{"formula": "ordered Ta0.5Nb0.5C", "sg": "P-6m2", "case": "S substituting for C (S_{C}) (next to 3 Nb and 2 Ta), 1 of 16 replaced", "xc": "MACE-MPA-0 (machine-learned potential)", "energy of substitution [eV]": 0.07}
{"formula": "ordered Ba0.5Sr0.5Bi3", "sg": "P4/mmm", "case": "Ca substituting for Ba (Ca_{Ba}), 1 of 4 replaced", "xc": "PBE", "remark": "doubtful: it includes the strain energy of another functional's geometry", "energy of substitution [eV]": 0.50}
{"formula": "ordered Hf0.5Zr0.5SiS", "sg": "P4mm", "case": "Ti substituting for Zr (Ti_{Zr}), 1 of 4 replaced", "xc": "SevenNet-l3i5 (machine-learned potential)", "energy of substitution [eV]": 0.65}
{"formula": "Sr2HfSnO6", "sg": "I4/m", "case": "Al substituting for Sn (Al_{Sn}), 1 of 4 replaced", "xc": "r2SCAN", "remark": "doubtful: it includes the strain energy of another functional's geometry", "energy of substitution [eV]": -1.19}